Calculated properties

Formula & Space group & Case & Method & Remark & Result \\
\hline
NiAu2(110) surface & I4/mmm, No. 139 & 4.0 Å film & hybrid DFT (HSE06) & - & net magnetic moment 0.4 μB/atom \\
Mn2Cr3AlSe8 & R-3m & neutral Mn vacancy, 28-atom cell, from the pure elements & hybrid DFT (HSE06) & doubtful: it includes the strain energy of another functional's geometry & formation energy 3.5 eV \\
ordered Sn0.25Ge0.75S0.5Se0.5(11-20) surface & R3m, No. 160 & 5.9 Å film & DFT (PBEsol) & - & surface energy 0.4 J/m2 \\
tristrontium dibismuthide & R-3c, No. 167 & neutral Bi vacancy (V_Bi), 30-atom cell, Bi-rich & DFT (PBEsol) & - & formation energy 2.9 eV \\
K2Cd2SSe2 & C2/m, No. 12 & - & DFT (PBEsol) & - & calculated band gap 1.3 eV \\
Y6SbP2Se3 & P-1, No. 2 & As-for-P substitution (As_P), 1 in 6 & DFT (r2SCAN) & - & substitution energy 0.2 eV \\
Sr2ZrMnO6 & Fm-3m, No. 225 & - & hybrid DFT (HSE06) & not the ground state & calculated widest gap near the Fermi level 3.420 eV; calculated gap between filled and empty levels 3.420 eV; largest spin moment on one atom 2.695 μB \\
Ga2Al2N3P & R3m, No. 160 & - & DFT (PBEsol) & - & volume 13 Å³/atom \\